First-principles data

When orthorhombic potassium magnesium beryllium arsenide (K2MgBeAs2) (#72) is calculated with DFT (r2SCAN), the computed smallest direct gap is 1.86 eV.
When monoclinic Sn2AgSbTe4 (#10) is calculated with r2SCAN+rVV10, the DOS-weighted average of E − EF over occupied Sb 5s states is -9.30 eV, the Sb 5p electron count per atom (filled states) is 2.8, the Te 5s electron count per atom (filled states) is 1.8, the DOS-weighted average of E − EF over occupied Te 5s states is -11.55 eV, the Te 5p electron count per atom (filled states) is 4.3 and the DOS-weighted average of E − EF over occupied Te 5p states is -3.12 eV.